Calculated properties

compound & case & theory & remark & result \\
\hline
gaseous AlF(NH2) & name: amidofluoroaluminium & B2GP-PLYP-D3(BJ)//ωB97X-D3(BJ) & not checked against measurements & vertical ionization energy 8.56 eV; adiabatic ionization energy 7.58 eV; vertical electron affinity 1.08 eV; adiabatic electron affinity 1.35 eV; anion vertical detachment energy 1.64 eV \\
gaseous YS & name: yttrium monosulfide & B2GP-PLYP-D3(BJ)//ωB97X-D3(BJ) & not checked against measurements & vertical ionization energy 6.33 eV; adiabatic ionization energy 6.34 eV; vertical electron affinity 1.52 eV; adiabatic electron affinity 1.59 eV; anion vertical detachment energy 1.60 eV \\
gaseous MnBr3 & name: manganese tribromide & B2GP-PLYP-D3(BJ)//ωB97X-D3(BJ) & not checked against measurements & vertical ionization energy 10.33 eV; adiabatic ionization energy (the cation is rearranged) 9.30 eV; vertical electron affinity 4.23 eV; adiabatic electron affinity 4.89 eV \\
gaseous ReO2Cl2 & name: dichlorodioxorhenium & r2SCAN-D4//ωB97X-D3(BJ) & not checked against measurements & vertical ionization energy 9.05 eV; adiabatic ionization energy 8.62 eV; vertical electron affinity 2.16 eV; adiabatic electron affinity 2.56 eV; anion vertical detachment energy 2.87 eV \\